Simulation summary

DFT (r2SCAN) run on PdAu3Zn4 (Pmma) finished: ħω_p (intraband, unscreened) = 8.20 eV, smallest principal Drude plasma energy ħω_p = 8.06 eV, localized surface plasmon resonance quality factor −ε_1/ε_2 at 633 nm = 4.2, solar energy absorption of an opaque layer = 18 %, daylight transmittance of a 10 nm film = 53 %, spectral width of the hyperbolic regime = 0.00 eV
DFT (r2SCAN) run on C15 ZrV₂ (#227) finished: ħω_p (intraband, unscreened) = 3.38 eV, lowest bulk plasmon energy = 9.67 eV, localized surface plasmon resonance quality factor −ε_1/ε_2 at 633 nm = 0.02, solar energy absorption of an opaque layer = 37 %, daylight transmittance of a 10 nm film = 15 %, ⟨ε_2^inter⟩ (800–2500 nm) = 43
DFT (r2SCAN) run on Ca₃Mg₂In₃ (#71) finished: ħω_p (intraband, unscreened) = 3.92 eV, smallest principal Drude plasma energy ħω_p = 3.49 eV, lowest bulk plasmon energy = 11.12 eV, localized surface plasmon resonance quality factor −ε_1/ε_2 at 633 nm = 0.32, solar energy absorption of an opaque layer = 36 %, daylight transmittance of a 10 nm film = 22 %
DFT (r2SCAN) run on NiSnGe (#216) finished: ħω_p (intraband, unscreened) = 6.17 eV, lowest bulk plasmon energy = 16.00 eV, localized surface plasmon resonance quality factor −ε_1/ε_2 at 633 nm = 0.08, solar energy absorption of an opaque layer = 38 %, daylight transmittance of a 10 nm film = 16 %, ⟨ε_2^inter⟩ (800–2500 nm) = 21
DFT (r2SCAN) run on Mo₂P₃ (#12) finished: ħω_p (intraband, unscreened) = 2.74 eV, smallest principal Drude plasma energy ħω_p = 1.77 eV, lowest bulk plasmon energy = 22.08 eV, solar energy absorption of an opaque layer = 52 %, daylight transmittance of a 10 nm film = 29 %, spectral width of the hyperbolic regime = 0.00 eV
DFT (r2SCAN) run on MgCu₅ (#189) finished: ħω_p (intraband, unscreened) = 8.12 eV, smallest principal Drude plasma energy ħω_p = 7.65 eV, lowest bulk plasmon energy = 10.65 eV, localized surface plasmon resonance quality factor −ε_1/ε_2 at 633 nm = 2.0, solar energy absorption of an opaque layer = 20 %, daylight transmittance of a 10 nm film = 37 %
DFT (r2SCAN) run on Mg2AgAl (Pmmm) finished: ħω_p (intraband, unscreened) = 7.71 eV, smallest principal Drude plasma energy ħω_p = 7.23 eV, lowest bulk plasmon energy = 11.53 eV, localized surface plasmon resonance quality factor −ε_1/ε_2 at 633 nm = 1.6, solar energy absorption of an opaque layer = 16 %, daylight transmittance of a 10 nm film = 18 %
DFT (r2SCAN) run on Sc₅TiPt₆ (#71) finished: ħω_p (intraband, unscreened) = 5.30 eV, smallest principal Drude plasma energy ħω_p = 4.51 eV, lowest bulk plasmon energy = 12.06 eV, localized surface plasmon resonance quality factor −ε_1/ε_2 at 633 nm = 0.73, solar energy absorption of an opaque layer = 38 %, daylight transmittance of a 10 nm film = 51 %